First-principles data

amorphous Nb66Ta13Zn8Te13 oxide
functional: r2SCAN+rVV10
remark: a learned potential made the glass
electronic dielectric constant εel: 4.44
static dielectric constant: 28.0